First-principles data

GaAl$_{3}$P$_{2}$Sb$_{2}$ (space group Cm, no. 8), ε$_{biax}$ = +1% in the (001) plane by DD-r2SCANH -> calculated direct band gap 1.196 eV
AuTlI$_{4}$ (space group C2/m, no. 12), at 1 GPa by r²SCAN -> calculated direct band gap 0.562 eV